Computed values

We ran r2SCAN on Ba3CdOs2O9 (space group P-3m1) and found that its V/N is 13.9 Å³ per atom.

We ran r2SCAN on BeZnMg2S4 (space group I-4) and found that its V/N is 19.6 Å³ per atom.

When TcLi5O6 (space group C2/m) is calculated with r2SCAN, the formation energy per atom is -1.99 eV atom⁻¹.

We ran r2SCAN on Sr3N2Te (space group R3c) and found that its formation energy per atom is -0.86 eV atom⁻¹.

When LuRb3Br6 (space group R-3c) is calculated with HSE06, the calculated lowest direct bandgap is 5.91 eV.

When alpha-zirconium monosilicide (space group Pnma) is calculated with r2SCAN, the modulus of elasticity in shear is 99 GPa and the E-modulus is 244 GPa.

We ran r²SCAN+U on Cr3F7 (space group C2/m) and found that its V/N is 13.1 Å³ per atom.

We ran r²SCAN+U on CsCoMn2O6 (space group C2/m) and found that its maximum local magnetic moment is 2.67 Bohr magnetons, its magnetization is 0.47 T and its energy of the lowest non-ferromagnetic order relative to the ferromagnetic state is 0.0 meV per magnetic atom.

We ran r2SCAN on FeMn2Sb2 (space group Pnma) and found that its ρ_calc is 7.49 g cm⁻³, its formation energy with respect to competing phases is 120 meV per atom, its atomization energy per atom is 3.31 eV atom⁻¹ and its DOS(EF) is 0.39 per eV per atom.

When InScN2 (space group Pna21) is calculated with r2SCAN, the formation energy per atom is -0.99 eV atom⁻¹.

We ran r²SCAN+rVV10 on TaNBr (space group P21/m) and found that its magnetic moment per atom is 0.00 μ_B/atom.

When PbCdNa2 (space group Cmcm) is calculated with r2SCAN, the ρ_calc is 5.23 g cm⁻³, the formation energy with respect to competing phases is 21 meV per atom, the atomization energy per atom is 1.73 eV atom⁻¹ and the DOS(EF) is 0.181 per eV per atom.

We ran r²SCAN+U on TiRb3F6 (space group I4/mmm) (remark: the magnetic order is undecided) and found that its magnetic moment per atom is 0.10 μ_B/atom.

When FeMgS2 (space group P4/mmm) is calculated with r2SCAN, the ρ_calc is 3.59 g cm⁻³, the formation energy with respect to competing phases is 103 meV per atom and the atomization energy per atom is 4.08 eV atom⁻¹.

When NbNiAg2LiO5 (space group C2/m) is calculated with a learned potential, on a structure that the potential relaxed and DFT didn't, the volume after relaxation with a machine-learning interatomic potential instead of DFT is 12.38 Å³ per atom, the formation energy from a machine-learning potential on its own relaxed structure without DFT relaxation is -1.622 eV atom⁻¹ and the MLP-predicted formation energy with respect to competing phases for a structure relaxed by the MLP only, without DFT is 77 meV per atom.

When PdCa2Sb (space group Fm-3m) is calculated with r²SCAN+rVV10, the occupied Pd d-band width (central 80% of states) is 1.63 eV.